Q: What does transition-state theory on rev-vdW-DF2//r²SCAN+rVV10 give for (benzene)(1,3-cyclohexadiene)ruthenium adsorbed on a full inhibitor layer of acetic acid (bound by AcOH + OH* → C2H3O2* + H2O; 3.4 per nm²) on amorphous SiO2 with 4.1 OH per nm² (1.45 nm² cell) (remark: not checked against measurements; one patch of a glass that a learned potential made; the slab has a lower form; with estimated vibrations)?
A: The k_B T² d ln k_des/dT for molecular desorption at 250 °C is 0.55 eV, the log10 k_des (k_des in s⁻¹) for desorption of the intact molecule at 150 °C is 11.3 and the log10 k_des (k_des in s⁻¹) for desorption of the intact molecule at 250 °C is 12.6.